1. bare Mo(110) versus amorphous SiO2 with 4.1 OH per nm², initial uptake of trichloro(cyclopentadienyl)hafnium with no inhibitor, precursor at 10 Pa: transition-state theory on rev-vdW-DF2//r2SCAN+rVV10 (no better than guessing on published processes) (remark: this method missed its lab check on sticking probabilities; first steps on ideal surfaces, not a film's selectivity; one patch of a glass that a learned potential made; the slab has a lower form; this approach missed its lab check on selectivity; uptake on Mo(110) may be too high; uptake on SiO2 may be too low) log10 of the uptake rate ratio of Mo(110) to SiO$_{2}$ at 150 °C 2.3, log10 of the uptake rate ratio of Mo(110) to SiO$_{2}$ at 250 °C 3.1, log10 of the uptake rate ratio of Mo(110) to SiO$_{2}$ at 350 °C 3.6